Pb2RuNbO6 (space group P4/mmm), -2% biaxial strain in the (001) plane / GGA-PBE / calculated band-gap energy 0.00 eV
ordered Hf0.5Zr0.5SeTe, nanosheet, isotropic in-plane strain of +1.2% / GGA-PBE / E_strain 2.358 meV atom⁻¹ / mean in-plane stress (σ_xx + σ_yy)/2 (negative in compression) 0.694 N/m
ordered Mg0.25Cd0.5Zn0.25Te (space group I-4), ε_biax = +1% in the (001) plane, all other strains zero / PET-OMat-S (machine-learned potential) / E_strain 1.610 meV atom⁻¹ / half-trace of the in-plane stress tensor (compression negative) 0.746 GPa
FeNi2Ge (space group P4/mmm), ε_biax = +1% in the (001) plane / GGA-PBE (remark: not the ground state) / cell volume per atom 11.8 Å^3/atom